When ReTe2 (P63/mmc) is calculated with LAK (remark: doubtful: it includes the strain energy of another functional's geometry), the ΔH_f is 0.21 eV atom⁻¹.
We ran DFT-PBE on RuCo2PtSi8 (P4/mmm) and found that its ΔH_f is -0.41 eV atom⁻¹.
When Sn2GeSb (Cm) is calculated with PET-MAD-S 1.6 (machine-learned potential), the ΔH_f is 0.18 eV atom⁻¹.
Measurements on RuSe2 (Pa-3) find a formation enthalpy of -170.55 kJ/mol. When pyrite-type RuSe2 is calculated with PBE+SOC (remark: doubtful: it includes the strain energy of another functional's geometry), the ΔH_f is -0.40 eV atom⁻¹.
We ran MS2 on MgIn3 (I4/mmm) (remark: doubtful: it includes the strain energy of another functional's geometry) and found that its ΔH_f is -0.06 eV atom⁻¹.
When ordered Cd0.25Zn0.75O (I-42m) is calculated with MACE-MPA-0 (machine-learned potential), the ΔH_f is -1.45 eV atom⁻¹.
We ran MACE-MPA-0 (machine-learned potential) on ZrNiSi4 (P2/c) and found that its ΔH_f is -0.30 eV atom⁻¹.
When HfWB (P3m1) is calculated with DFT-PBEsol, the ΔH_f is -0.23 eV atom⁻¹.
When Pb4Bi2PN (Amm2) is calculated with DFT-PBE, the ΔH_f is 0.28 eV atom⁻¹.
We ran DFT-PBEsol on InAlPBi (R3m) and found that its ΔH_f is -0.07 eV atom⁻¹.
We ran DFT (LDA) on ordered Sn0.25Ge0.75Se (Pm) (remark: doubtful: it includes the strain energy of another functional's geometry) and found that its ΔH_f is -0.24 eV atom⁻¹.
When ZnS (phase not stated) is measured, the formation enthalpy is -206 kJ/mol (298 K). We ran DFT-PBE on 4H-ZnS (P63mc starting geometry (form 2)) (remark: doubtful: it includes the strain energy of another functional's geometry) and found that its ΔH_f is -0.81 eV atom⁻¹.
We ran TPSS on BaPtSn (P-6m2) and found that its ΔH_f is -0.73 eV atom⁻¹.
When MgCd4S4Se (R3m) is calculated with PET-OMat-S (machine-learned potential), the ΔH_f is -0.79 eV atom⁻¹.
We ran PET-OMat-S (machine-learned potential) on As3N5 (Imm2) and found that its ΔH_f is 0.70 eV atom⁻¹.
We ran DFT-PBEsol on GeBiSbTe4 (I-4m2) and found that its ΔH_f is -0.03 eV atom⁻¹.
When LaTi2ScO6 (Cm) is calculated with SevenNet-l3i5 (machine-learned potential), the ΔH_f is -3.03 eV atom⁻¹.
We ran PET-OMAD-S (machine-learned potential) on SnGeTe2 (P4/mmm) and found that its ΔH_f is -0.17 eV atom⁻¹.
We ran LAK on HfSiGe2 (P3m1) (remark: doubtful: it includes the strain energy of another functional's geometry) and found that its ΔH_f is 0.29 eV atom⁻¹.
We ran PET-MAD-S 1.6+D3(BJ) (machine-learned potential) on KInF4 (I-4m2) and found that its ΔH_f is -2.80 eV atom⁻¹.
When In2GaAlP4 (Cm) is calculated with DFT-r2SCAN, the ΔH_f is -0.49 eV atom⁻¹.
We ran DFT-PBEsol on Au3Cu3Sn2 (R-3m) (remark: doubtful: it includes the strain energy of another functional's geometry) and found that its ΔH_f is 0.02 eV atom⁻¹.
We ran SevenNet-l3i5 (machine-learned potential) on InAlS3 (R32) and found that its ΔH_f is -0.75 eV atom⁻¹.
When LiInO2 (Cmmm) is calculated with SevenNet-l3i5 (machine-learned potential), the ΔH_f is -1.67 eV atom⁻¹.
When ZrSnS3Se (P3m1) is calculated with DFT-PBE (remark: doubtful: it includes the strain energy of another functional's geometry), the ΔH_f is -0.95 eV atom⁻¹.
We ran DFT-r2SCAN on ordered HgS0.5Se0.5 (P3m1) (remark: doubtful) and found that its ΔH_f is -0.21 eV atom⁻¹.
When CdIn2SnO6 (P-6m2) is calculated with r²SCAN+D3(BJ), the ΔH_f is -1.53 eV atom⁻¹.
We ran rev-vdW-DF2 on SnZr2WTe8 (P3m1) and found that its ΔH_f is -0.39 eV atom⁻¹.
When Nb2TiVO8 (Cm) is calculated with DFT-PBEsol, the ΔH_f is -2.72 eV atom⁻¹.
We ran DFT-PBEsol on ordered Mg0.5Zn0.5Se (R-3m) and found that its ΔH_f is -0.81 eV atom⁻¹.
We ran DFT-PBE on BaRuO2S (P4/mmm) and found that its ΔH_f is -1.20 eV atom⁻¹.
We ran PET-OMat-S+D3(BJ) (machine-learned potential) on Y2ScAlN4 (R3m) (R3m order with 30% unlike pairs) and found that its ΔH_f is -1.71 eV atom⁻¹.